Calculated properties

Ga2IrO6 in Pnnm, No. 58; DFT-r2SCAN; atomic volume: 10.7 Å³ per atom
Sc3IrV4O16 in P2, No. 3; r²SCAN+U; atomic volume: 10.3 Å³ per atom
Bi7Ir(PO4)8 in P1, No. 1; r²SCAN+rVV10; atomic volume: 12.1 Å³ per atom
CoAs2O4 in P42/mbc; r²SCAN+U; atomic volume: 14.2 Å³ per atom
Ba16Sr7PtU8O48 in I4/mmm, No. 139; DFT-PBEsol; atomic volume: 17.3 Å³ per atom
TlBe31AsTe31 in P1, No. 1; DFT-r2SCAN; atomic volume: 22.9 Å³ per atom
CaYGaGeTe2 in R-3m; r²SCAN+rVV10; atomic volume: 28.3 Å³ per atom
BaLa6Hf14N21 in P-3, No. 147; DFT-r2SCAN; atomic volume: 13.5 Å³ per atom